LaRhAl3 intermetallic (I4mm, no. 107); r²SCAN; absorption cross section per unit volume of a small sphere in water from 400 to 700 nm 21 μm²/μm³; absorption cross section per unit volume of a small sphere in water from 700 to 1350 nm 5.4 μm²/μm³
ScIr3 intermetallic (I4/mmm, no. 139); r²SCAN; absorption cross section per unit volume of a small sphere in water from 400 to 700 nm 11 μm²/μm³; absorption cross section per unit volume of a small sphere in water from 700 to 1350 nm 3.4 μm²/μm³
YSc2NiCu2Al3 (Amm2, no. 38); r²SCAN; absorption cross section per unit volume of a small sphere in water from 400 to 700 nm 17 μm²/μm³; absorption cross section per unit volume of a small sphere in water from 700 to 1350 nm 7.0 μm²/μm³
La5Bi2O12 (lanthanum bismuth oxide) (C2/m, no. 12); r²SCAN; absorption cross section per unit volume of a small sphere in water from 400 to 700 nm 2.3 μm²/μm³; absorption cross section per unit volume of a small sphere in water from 700 to 1350 nm 0.49 μm²/μm³
ZrPdCuGa intermetallic (F-43m, no. 216); r²SCAN; absorption cross section per unit volume of a small sphere in water from 400 to 700 nm 14 μm²/μm³; absorption cross section per unit volume of a small sphere in water from 700 to 1350 nm 5.2 μm²/μm³
La2Ni4SnP3 (lanthanum nickel tin phosphide) (P-4m2, no. 115); r²SCAN; absorption cross section per unit volume of a small sphere in water from 400 to 700 nm 16 μm²/μm³; absorption cross section per unit volume of a small sphere in water from 700 to 1350 nm 7.6 μm²/μm³
MgInGa2 intermetallic (Pmmn, no. 59); r²SCAN; absorption cross section per unit volume of a small sphere in water from 400 to 700 nm 4.0 μm²/μm³; absorption cross section per unit volume of a small sphere in water from 700 to 1350 nm 1.3 μm²/μm³
SrCoGe3 (strontium cobalt germanide) (I4mm, no. 107); r²SCAN; absorption cross section per unit volume of a small sphere in water from 400 to 700 nm 16 μm²/μm³; absorption cross section per unit volume of a small sphere in water from 700 to 1350 nm 4.8 μm²/μm³
YAu6In intermetallic (Pmm2, no. 25); r²SCAN; absorption cross section per unit volume of a small sphere in water from 400 to 700 nm 20 μm²/μm³; absorption cross section per unit volume of a small sphere in water from 700 to 1350 nm 3.5 μm²/μm³
CaScZnGa (F-43m); r²SCAN; absorption cross section per unit volume of a small sphere in water from 400 to 700 nm 16 μm²/μm³; absorption cross section per unit volume of a small sphere in water from 700 to 1350 nm 8.1 μm²/μm³
Ta5Si3B (P63/mcm, no. 193); r²SCAN; absorption cross section per unit volume of a small sphere in water from 400 to 700 nm 14 μm²/μm³; absorption cross section per unit volume of a small sphere in water from 700 to 1350 nm 4.5 μm²/μm³
SrCu6Al6 intermetallic (Immm, no. 71); r²SCAN; absorption cross section per unit volume of a small sphere in water from 400 to 700 nm 14 μm²/μm³; absorption cross section per unit volume of a small sphere in water from 700 to 1350 nm 4.2 μm²/μm³